Calculated properties

| formula | space group | system | functional | calculated minimum direct band gap [eV] | observed |
|---|---|---|---|---|---|
| aluminum arsenide AlAs | - | - | DFT-HSE06 | 2.809 | smallest direct gap = 2.95 eV (cubic) |
| magnesium cadmium sulfide MgCdS2 | P-4m2, no. 115 | +2% biaxial strain in the (001) plane | GW (G₀W₀@PBE) | 3.318 | - |
| calcium cadmium arsenide CaCd2As2 | P-3m1, no. 164 | on the lattice of CaZn2As2 | HSE06@PBE | 1.269 | - |
| tetragonal PtS | - | +0.5% uniaxial strain along [001] | DFT-PBE | 0.175 | unstrained PtS (tetragonal, B17, P42/mmc): optical gap = 0.8 eV (polycrystal) |